monoclinic WAs$_2$O$_7$ (P2$_1$/c) by PBE → theoretical band gap 2.75 eV